CoSi2, A step (close-packed, with a square microfacet) on the (111) surface, fluorite structure, unreconstructed, terrace ending in a whole Si-Co-Si layer, one layer high, from the vicinal (112) surface with terraces 8.7 Å wide, third lowest-energy edge termination in PBEsol at midway chemical potentials, whose least coordinated atom is Co with 4 neighbours, with 1 fewer Si atom per period than the crystal and its terraces would have, mean over the Co atoms with 7 neighbours within 2.76 Å
functional: PBEsol
outward displacement from the bulk position normal to the vicinal surface: 0.03 angstrom
average relative bond-length change Δd/d_bulk: -0.5 %
εd − EF (occupied states only): -2.21 eV

molybdenum (Mo) (space group #229), kink in the [11̄1]-directed step bounding the (110) terrace, non-reconstructed (15 10 3̄) vicinal slab, 9.9 Å kink separation, 8.7 Å terrace width, mean for 8-coordinate molybdenum atoms counting bonds up to 3.25 Å
functional: PBEsol
outward displacement from the bulk position normal to the vicinal surface: -0.20 angstrom
average relative bond-length change Δd/d_bulk: -3.0 %
εd − EF (occupied states only): -2.23 eV

tungsten disilicide (WSi₂), [11̄0] step on the (110) surface, C11b structure, unreconstructed, one layer high, from the vicinal (1 1 -1) surface with terraces 7.8 Å wide, second lowest-energy edge termination in PBEsol at midway chemical potentials, whose least coordinated atom is Si with 5 neighbours, stoichiometric, for the Si atom with 5 neighbours within 3.13 Å
functional: PBEsol
outward displacement from the bulk position normal to the vicinal surface: 0.14 angstrom
average relative bond-length change Δd/d_bulk: 0.0 %

nickel disilicide (NiSi₂), non-close-packed step running along [112̄] on the (111) surface, CaF2 structure, unreconstructed (132) vicinal slab, stoichiometric single-height steps separated by 7.6 Å terraces ending in an intact Si-Ni-Si sandwich, energetically preferred edge in PBEsol midway between the Si-rich and Ni-rich limits, most undercoordinated atom Si with 5 neighbors, for the silicon atom having 6 neighbors in a 2.80 Å radius
functional: PBEsol
outward displacement from the bulk position normal to the vicinal surface: -0.15 angstrom
average relative bond-length change Δd/d_bulk: -1.8 %

copper (Cu) (space group #225), [11̄0] step on the (110) surface, Cu atom coordinated by 7 atoms within 3.03 Å, non-reconstructed (3 3 1̄) vicinal with single-height steps separating terraces of width 5.3 Å
functional: PBEsol
outward displacement from the bulk position normal to the vicinal surface: -0.13 angstrom
average relative bond-length change Δd/d_bulk: -1.8 %
εd − EF (occupied states only): -2.43 eV

ruthenium aluminide (RuAl) (space group #221), [011]-oriented step edge on the aluminum-terminated (100) face, unreconstructed, one layer high, from the vicinal (6 -1 1) surface with terraces 12.6 Å wide, third lowest-energy edge termination in PBEsol at midway chemical potentials, whose least coordinated atom is Al with 7 neighbours, with 1 fewer Al atom per period than the crystal and its terraces would have, for the Al atom with 12 neighbours within 3.09 Å
functional: PBEsol
outward displacement from the bulk position normal to the vicinal surface: -0.06 angstrom
average relative bond-length change Δd/d_bulk: -1.0 %

molybdenum disilicide (MoSi₂), [11̄1] step on the (110) surface, C11b structure, unreconstructed, one layer high, from the vicinal (4 3 -1) surface with terraces 13.7 Å wide, third lowest-energy edge termination in PBEsol at midway chemical potentials, whose least coordinated atom is Mo with 5 neighbours, with 1 fewer Si atom per period than the crystal and its terraces would have, mean over the Si atoms with 8 neighbours within 3.13 Å
functional: PBEsol
outward displacement from the bulk position normal to the vicinal surface: -0.03 angstrom
average relative bond-length change Δd/d_bulk: -0.1 %

Ni₂Al₃ (space group #164), (0001) surface plane, D513 structure, 19.4 Å slab, relaxed in the 1×1 cell, cut between atomic planes 1.44 Å apart, with Al outermost on both sides, for the Ni atom 2.39 Å below the outermost atom
functional: r2SCAN
out-of-plane displacement Δz from the bulk site (positive outward): -0.03 angstrom
in-plane displacement from the bulk position: 0.00 angstrom
Bader charge: -2.61 e
closest Ni-Al contact: 2.39 angstrom